Calculations on monoclinic Mg$_{2}$Cd$_{4}$Se$_{2}$S$_{3}$Te (Cm, no. 8) (+1.8% shear strain between [100] and [010]) with r²SCAN yield a harmonic mean of the directional hole effective masses of 0.463 m_e, a total energy per atom referenced to zero strain of 0.533 meV/atom and a σ$_{shear}$ of 0.347 GPa.

With r2SCAN+D3(BJ), we obtain for LiO2Br (P42/ncm) (+2.4% biaxial strain in the (001) plane) a computed bandgap of 2.11 eV.

With PET-OMat-S (machine-learned potential), we obtain for MgCdC2N4 (R-3m) a bulk elastic modulus of 93 GPa.

Calculations on rhombohedral Y$_{4}$Zn$_{2}$Al (R$\bar{3}$m, no. 166) with MACE-MPA-0 (machine-learned potential) yield an arithmetic mean of the Voigt and Reuss shear moduli of 21.92 GPa, an isotropic Young's modulus in the Voigt–Reuss–Hill (VRH) scheme of 57.52 GPa, a C$_{11}$ of 83.53 GPa, a C$_{12}$ of 45.28 GPa, a C$_{13}$ of 29.15 GPa and a C$_{33}$ of 85.35 GPa.

Calculations on rhombohedral LiRuS$_{3}$ (R$\bar{3}$, no. 148) with r2SCAN+rVV10 yield a computed bandgap of 0.00 eV.

Calculations on tetragonal Mn$_{6}$ZnSnN$_{2}$ (P4/mmm, no. 123) with MACE-MPA-0 (machine-learned potential) yield an arithmetic mean of the Voigt and Reuss shear moduli of 62.33 GPa, an isotropic Young's modulus in the Voigt–Reuss–Hill (VRH) scheme of 154.2 GPa, a C$_{11}$ of 177.8 GPa, a C$_{12}$ of 61.19 GPa, a C$_{13}$ of 58.17 GPa and a C$_{33}$ of 169.4 GPa.

With HSE, we obtain for tetragonal KLaCl$_{4}$ (P4/mmm, no. 123) an E$_{form}$ of -2.45 eV/atom.

Calculations on hexagonal Nb$_{3}$Pt$_{2}$ (P6$_{3}$/mmc, no. 194) with PBEsol+DMFT yield a maximum PM-phase persistent d-shell moment of 0.177 μB, a largest instantaneous d-shell moment m$_{inst}$ of 1.741 μB and a quasiparticle mass renormalization of 1.139.

Calculations on V2PdAuS4 (P312) with MVS yield a density of electronic states g(E) within roughly 0.4 eV on either side of the Fermi level of 0.489 states/eV per atom.

With r²SCAN, we obtain for NiAs-type MgTe (+2% uniaxial strain along [11-20]) a harmonic mean of the directional hole effective masses of 0.339 m_e, a total energy per atom referenced to zero strain of 2.055 meV/atom and a tension-positive uniaxial stress of 1.236 GPa.

With PET-OMat-S (machine-learned potential), we obtain for monoclinic Co$_{4}$Pd$_{3}$Fe$_{2}$ (C2/m, no. 12) an arithmetic mean of the Voigt and Reuss shear moduli of 57.38 GPa, an isotropic Young's modulus in the Voigt–Reuss–Hill (VRH) scheme of 152.3 GPa, a Hill-averaged Poisson ratio of 0.327, a polycrystalline longitudinal elastic wave velocity v$_{l}$ of 4.809 km/s, a transverse wave speed c$_{T}$ in a polycrystalline solid of 2.438 km/s and a Debye temperature from elastic constants of 348.4 K.

Calculations on wurtzite CdSe with GAM yield a CBM effective mass of 0.06 m_e. In the lab, it shows an electron mass of 0.13 m_e (mean value).

Calculations on KReF6 (R-3m) with SevenNet-l3i5 (machine-learned potential) yield an E$_{form}$ of -2.46 eV/atom.

With HSE, we obtain for orthorhombic ScHfAu$_{4}$Si$_{2}$ (Amm2, no. 38) (-1.6% biaxial strain in the (001) plane) an average volume per atom of 17.2 Å³/atom.

With rVV10, we obtain for CSe2 (Pnma) a CBM effective mass of 1.12 m_e.

Calculations on Ru2Ni6Si3Ge (Pm) (+0.5% biaxial strain in the (100) plane) with r²SCAN yield a computed bandgap of 0.00 eV.